Computed values

Crystal, Space group, Case, Theory, Net moment [μB/atom]
AgTi, Pm-3m, with the lattice vectors of LuAg, PBEsol, 0.6